Computed values

1. K2NaFeH6 (C2/c): r²SCAN formation energy relative to the convex hull 0.0 meV per atom, atomisation energy per atom 2.36 eV atom⁻¹, mass density 2.19 g/cm^3